When BaSbAsBi (space group Cm, No. 8) is calculated with r²SCAN+D3(BJ)-ATM, the mixing energy relative to BaAs$_{2}$Bi and BaSb$_{2}$Bi in the C2/m structure is 6.840 meV per atom.